At the DFT-PBE level, a neutral Pd-on-Te antisite defect (PdTe) in cubic palladium ditelluride (PdTe₂) (space group Pa3̄, no. 205) (Te-rich case, periodic cell with 24 atoms) (remark: doubtful) shows a defect formation energy of 2.22 eV.

According to PBE+D3(BJ), a neutral Hf monovacancy (VHf) in monoclinic HfPtS₂Se₂ (space group Pm, no. 6) (24-atom host supercell, chemical potentials taken from the elemental phases) has a defect formation energy of 7.12 eV.

At the DFT-PBEsol level, a neutral Mo vacancy (next to 2 S, 1 Se and 3 Te) in a sheet of Mo4SeS3Te4 (36-atom cell, from the pure elements) shows a defect formation energy of 4.97 eV.

At the WC level, a neutral Hf monovacancy (VHf) in o-hafnia (space group Pca2₁, no. 29) (O-rich case, periodic cell with 24 atoms) (remark: doubtful: it includes the strain energy of another functional's geometry) shows a defect formation energy of 5.41 eV.

At the DFT-r2SCAN level, a neutral Ti monovacancy (VTi) in trigonal HfZrTiN₃ (space group P3m1, no. 156) (24-atom host supercell, chemical potentials taken from the elemental phases) shows a defect formation energy of 2.89 eV.

According to MACE-MPA-0+D3(BJ) (machine-learned potential), a neutral C monovacancy (VC) (site 2 of 5) in trigonal SnSi₄C₅ (space group P3m1, no. 156) (30-atom host supercell, chemical potentials taken from the elemental phases) has a defect formation energy of -0.78 eV.

At the revPBE level, a neutral Si monovacancy (VSi) in hexagonal Zr₃W₂Si₃ (space group P6₃/mcm, no. 193) (32-atom host supercell, chemical potentials taken from the elemental phases) (remark: doubtful: it includes the strain energy of another functional's geometry) shows a defect formation energy of 2.77 eV.

At the DFT-r2SCAN level, a neutral Cu interstitial in NaTlO2 (space group R-3m) (28-atom cell, from the pure elements) shows a defect formation energy of 2.27 eV.

According to DFT-PBE, a neutral Cd monovacancy (VCd) in rocksalt cadmium oxide (O-rich case, periodic cell with 32 atoms) has a defect formation energy of 1.65 eV.

According to WC, a neutral Mo vacancy in cubic perovskite BaMoO3 (space group Pm-3m) (40-atom cell, from the pure elements) (remark: doubtful: it includes the strain energy of another functional's geometry) has a defect formation energy of 2.38 eV.

At the LAK level, a neutral Sb monovacancy (VSb) (site 2 of 3) in rhombohedral BiSb₇ (space group R3m, no. 160) (Sb-rich case, periodic cell with 32 atoms) (remark: doubtful: it includes the strain energy of another functional's geometry) shows a defect formation energy of 1.35 eV.

According to r2SCAN+D3(BJ)-ATM, a neutral O vacancy (site 4 of 4) in Ta3NbN4O4 (space group Cm) (36-atom cell, from the pure elements) (remark: doubtful: it includes the strain energy of another functional's geometry) has a defect formation energy of 6.16 eV.

According to DFT-PBEsol, a neutral Cu-on-Ta antisite in sulvanite-type Cu3TaSe4 (space group P-43m) (32-atom cell, from the pure elements) (remark: doubtful) has a defect formation energy of 4.00 eV.

According to rev-vdW-DF2, a neutral interstitial H atom (Hᵢ) in trigonal Sn₂S₃Se (space group P3m1, no. 156) (24-atom host supercell, chemical potentials taken from the elemental phases) (remark: doubtful: it includes the strain energy of another functional's geometry) has a defect formation energy of 0.64 eV.

At the DFT-PBE level, a neutral Si vacancy (next to 3 Ge and 1 Sn) in Sn3Ge3Si4 (space group Cm) (30-atom cell, from the pure elements) (remark: doubtful) shows a defect formation energy of 1.89 eV.

At the LAK level, a neutral Al-on-Mg antisite defect (AlMg) in spinel magnesium thioaluminate (28-atom host supercell, chemical potentials taken from the elemental phases) (remark: doubtful: it includes the strain energy of another functional's geometry) shows a defect formation energy of 2.44 eV.

According to DFT-PBE, a neutral Si monovacancy (VSi) in fluorite-type nickel disilicide (Si-rich case, periodic cell with 24 atoms) has a defect formation energy of 0.79 eV.

According to DFT-PBEsol, a neutral Hg monovacancy (VHg) in cubic Na₂HgSn (space group F4̄3m, no. 216) (32-atom host supercell, chemical potentials taken from the elemental phases) has a defect formation energy of 1.04 eV.

According to SevenNet-0+D3(BJ) (machine-learned potential), a neutral Ta monovacancy (VTa) in trigonal Ba₃SrTa₂O₉ (space group P3̄m1, no. 164) (30-atom host supercell, chemical potentials taken from the elemental phases) has a defect formation energy of 16.75 eV.

According to MACE-MPA-0+D3(BJ) (machine-learned potential), a neutral S-on-Te antisite defect (STe) in rhombohedral SrCaSTe (space group R3m, no. 160) (28-atom host supercell, chemical potentials taken from the elemental phases) has a defect formation energy of -0.97 eV.

According to MACE-MPA-0 (machine-learned potential), a neutral interstitial C atom (Cᵢ) in monoclinic VSnTe₄ (space group P2/m, no. 10) (24-atom host supercell, chemical potentials taken from the elemental phases) (remark: doubtful: it includes the strain energy of another functional's geometry) has a defect formation energy of 2.59 eV.

According to PBE+D3(BJ), a neutral Si monovacancy (VSi) (site 1 of 2) in cubic silica (SiO₂) (space group P2₁3, no. 198) (Si-rich case, periodic cell with 24 atoms) (remark: doubtful: it includes the strain energy of another functional's geometry) has a defect formation energy of 15.23 eV.

According to DFT (LDA), a neutral P interstitial in NiSi3P4 (space group I-42m) (32-atom cell, from the pure elements) (remark: doubtful: it includes the strain energy of another functional's geometry) has a defect formation energy of 2.57 eV.

According to DFT-r2SCAN, a neutral Cu vacancy (14-fold site) in NiCu3Al4 (space group Pmmm) (32-atom cell, from the pure elements) (remark: doubtful: it includes the strain energy of another functional's geometry) has a defect formation energy of 0.29 eV.

According to DFT-PBE, a neutral Pd-on-Mg antisite defect (PdMg) in alpha-MgPd₃ (Pd-rich case, periodic cell with 32 atoms) has a defect formation energy of -0.17 eV.

According to MACE-MPA-0 (machine-learned potential), a neutral S-on-Ag antisite in AgCuS (space group Cmcm) (24-atom cell, from the pure elements) has a defect formation energy of 0.93 eV.

At the MACE-MPA-0 (machine-learned potential) level, a neutral interstitial H atom (Hᵢ) in rhombohedral AgCu₃O₂ (space group R3̄m, no. 166) (24-atom host supercell, chemical potentials taken from the elemental phases) shows a defect formation energy of 0.40 eV.

According to DFT-PBEsol, a neutral Li monovacancy (VLi) (13-fold site) in cubic Li₁₅Si₄ (space group I4̄3d, no. 220) (Li-rich case, periodic cell with 38 atoms) has a defect formation energy of 1.32 eV.

According to DFT-PBE, a neutral interstitial C atom (Cᵢ) in rocksalt indium nitride (In-rich case, periodic cell with 32 atoms) has a defect formation energy of 3.64 eV.

According to DFT-r2SCAN, a neutral Ta-on-Al antisite defect (TaAl) in monoclinic aluminum tantalate (AlTaO₄) (space group C2/m, no. 12) (36-atom host supercell, chemical potentials taken from the elemental phases) (remark: doubtful) has a defect formation energy of 3.46 eV.

According to DFT-PBEsol, neutral interstitial Si (Siᵢ) in trigonal GeSi₂ (space group P3̄m1, no. 164) (Si-rich case, periodic cell with 24 atoms) has a defect formation energy of 3.03 eV.

At the DFT-PBEsol level, a neutral C monovacancy (VC) (site 1 of 5) in trigonal C₅Si (space group P3m1, no. 156) (+0.75% biaxial strain in the (0001) plane (cubic {111}), 54-atom supercell, Si-rich conditions) shows a defect formation energy of 0.58 eV.